| Crystal | Symmetry | System | Theory | Remark | Result |
|---|---|---|---|---|---|
| ZrCoGa | P-62m | (10-10) slab, terminated by a half layer of ZrCoGa over Ga | DFT (r2SCAN) | - | local moment on the cobalt atoms nearest the surface 1.48 μB |
| kotoite-type cadmium orthoborate | - | (001) slab, terminated by Cd over 2 O | DFT (r2SCAN) | - | shift of the outer Cd atoms toward the vacuum, relative to the slab midplane -0.27 Å |
| Mg3Ta2O8 | C2/c | (001) surface, ending in half a plane of Mg over 2 O | DFT (r2SCAN) | - | computed E_gap at the surface 4.55 eV |
| Ca3La2Si4 | P21/c | (11-1) slab, terminated by a half layer of Ca over La, from the bulk band edges | DFT (r2SCAN) | - | EA 2.27 eV |
| NaY(PO4)F | C2/m | Zr on the Y site, in the growth that favours it most | r2SCAN with HSE06 band edges | - | formation energy in the +1 charge state with the Fermi level at the valence band maximum -3.55 eV; formation energy in the 0 charge state with the Fermi level at the valence band maximum 1.84 eV; formation energy in the -1 charge state with the Fermi level at the valence band maximum 8.76 eV |
| Ba2GeSb4S10 | P42/mbc | S-site vacancy, site 16i at 0.02 0.32 0.13 | hybrid DFT (HSE06) | further charges may be stable | (2+/0) charge transition level above the VBM 0.65 eV; (2+/0) charge transition level below the CBM 1.20 eV |
| copper aluminum ditelluride (CuAlTe2) | I-42d | Mg on the Al site | hybrid DFT (HSE06) | - | (0/-) charge transition level above the VBM 0.06 eV; (0/-) charge transition level below the CBM 2.21 eV |
| Ba3MgIr2O9 | P63/mmc | (11-20) surface, ending in 3 O over Ba3MgIr2O3 | DFT (r2SCAN) | - | local moment on the iridium atoms nearest the surface 0.80 μB |
| YMgAl | P-62m | (11-21) slab, terminated by MgAl over Y | DFT (r2SCAN) | - | work function φ 3.75 eV |
| cubic potassium hexabromoplatinate(IV) | Fm-3m | (111) slab, terminated by KBr3 over Pt | r2SCAN+rVV10 | - | specific surface energy 0.16 J m⁻² |
| HfTi2Ni4Sb4 | I-42m | (101) surface, ending in Sb over Ni, from the bulk band edges | DFT (r2SCAN) | - | IP 4.98 eV |
| Ba3Ta6Si4O26 | P-62m | neutral Ta-site vacancy, Ta-rich | DFT (r2SCAN) | - | formation energy E_f 16.59 eV |
| half-Heusler ThNiSn | - | (100) slab, terminated by Ni over ThSn | DFT (r2SCAN) | - | work function φ 3.64 eV |
| monoclinic hafnium oxide | - | complex of interstitial Li and Ba on the Hf site | hybrid DFT (HSE06) | the host may rearrange around Ba_Hf–Li_i(+1) | magnetic moment (q = +1) 0 μB |
| clinopyroxene CaZnGe2O6 | - | Li on the Zn site | hybrid DFT (HSE06) | further charges may be stable | (0/-) charge transition level above the VBM 0.69 eV; (0/-) charge transition level below the CBM 3.82 eV |
| vanadium disulfide (VS2) | P-3m1 | - | r2SCAN+rVV10 | - | energy cost of exfoliation per unit area (ΔE_exf) 23.5 meV Å⁻²; per-atom exfoliation energy 72 meV per atom; monolayer IP 5.73 eV; monolayer electron affinity 5.63 eV |
| PbC12N4H10Br2 | P-1 | O on the N site, site 2i at 0.49 0.56 0.47 | hybrid DFT (HSE06) | further charges may be stable | (+/0) charge transition level above the VBM 0.93 eV; (+/0) charge transition level below the CBM 1.56 eV |
| baddeleyite (zirconia) | - | complex of an O self-interstitial and Hf on the Zr site | hybrid DFT (HSE06) | shallow levels aren't counted | highest stable q 2 e; lowest stable charge state -2 e |
| Sc2In4O9 | P-3c1 | self-trapped hole (STH) | DFT (r2SCAN) | - | polaron stabilization energy 0.29 eV; level energy relative to the VBM (E − E_VBM) 1.21 eV; structural distortion energy ΔE_dist 0.92 eV; hopping activation energy Ea 0.13 eV |
| BaSeF | C2/m | (10-1) surface, ending in Ba over Se, from the bulk band edges | hybrid DFT (HSE06) | - | EA 1.66 eV |
| rubidium ruthenate (Rb2RuO4) | Pnma | (101) slab, terminated by a half layer of O over a half layer of O and RuO2, from the bulk band edges | hybrid DFT (HSE06) | - | IP 5.83 eV |
| InGaZnO4 | P2/m | Zn on Ga's site next to a vacancy of O, an ordered alloy | DFT (r2SCAN) | - | complex binding energy (Zn_Ga^- + V_O^2+ -> (Zn_Ga-V_O)^+, isolated defects minus complex) 1.17 eV; complex binding energy (Zn_Ga^- + V_O^0 -> (Zn_Ga-V_O)^-, isolated defects minus complex) 0.25 eV |
| SrBe2N2 | I4/mcm | C on the N site | r2SCAN with HSE06 band edges | - | ZPL energy for hole capture by the -1 charge state 1.98 eV; Franck–Condon shift for hole capture at charge -1 0.89 eV; mean phonon energy of the q → q + 1 hole-capture transition with q = -1 59 meV; lower bound on the HR factor for hole capture at charge -1 15.1; classical nonradiative hole-trapping barrier (defect charge -1 before capture) 0.34 eV; PL peak position for radiative hole capture by the -1 charge state 1.10 eV |
| ZnAlON | Pca21 | (100) slab, terminated by ZnAlON over ZnAlON, from the bulk band edges | hybrid DFT (HSE06) | - | IP 6.77 eV |
| beta-sodium borohydride | P42/nmc | Ca on the Na site | r2SCAN with HSE06 band edges | - | ZPL energy for hole capture by the 0 charge state 6.44 eV; Franck–Condon shift for hole capture at charge 0 0.56 eV; mean phonon energy of the q → q + 1 hole-capture transition with q = 0 109 meV; lower bound on the HR factor for hole capture at charge 0 5.1; classical nonradiative hole-trapping barrier (defect charge 0 before capture) 15.38 eV; PL peak position for radiative hole capture by the 0 charge state 5.88 eV |
| Cu2Cd0.1Zn0.9GeTe4 | I-42m | substitutionally disordered alloy | r2SCAN+rVV10 | - | mean Cd–Te NN distance 2.81 Å; mean Zn–Te NN distance 2.65 Å |
| C15 Laves phase TaV2 | - | neutral vanadium-site vacancy, V-rich | DFT (r2SCAN) | - | formation energy without structural relaxation 3.11 eV; change in net magnetic moment 0.0 μB |
| RbTlPbS2 | C2/m | - | r2SCAN+rVV10 | - | computed direct band gap with SOC 0.96 eV |
| ZnWO3F2 | Cmcm | Tm on the Zn site | r2SCAN with HSE06 band edges | further charges may be stable | emission FWHM at room temperature for hole capture in charge state 0 0.72 eV |
| ferroelectric lithium tantalate | R3c | interstitial H | DD-RSH-CAM | - | (+/-) charge transition level above the VBM 5.53 eV; (+/-) charge transition level below the CBM 1.16 eV |
| NaAs4O6Br | Pnma | - | hybrid DFT (HSE06) | - | computed single-layer band gap 4.53 eV |
| Co0.5Ga1.5O3 | C2/m | substitutionally disordered alloy | DFT (r2SCAN) | - | V/N 10.3 Å^3/atom |